Computed values

DFT-HSE06 run on Aurivillius-phase SrBi2Ta2O9 (Cmc21), La on Bi's site finished: nearest-neighbour La–O distance, charge state +4 = 2.33 Å, La displacement from the ideal lattice site, charge state +4 = 0.94 Å, nearest-neighbour La–O distance, charge state +2 = 2.39 Å, La displacement from the ideal lattice site, charge state +2 = 0.68 Å, nearest-neighbour La–O distance, charge state 0 = 2.38 Å, La displacement from the ideal lattice site, charge state 0 = 0.26 Å